First-principles data

Q: What does RPBE at r2SCAN's lattice give for S on the O site neighboring Y on the Hf site in monoclinic hafnia (space group P21/c, No. 14) (charge state +3, 3-fold coordinated O site, C1 symmetry) (remark: the structure may be metastable in r2SCAN; may depend on the cell's size and k-points)?
A: The length of the shortest S–O bond at the defect center is 1.669 angstrom.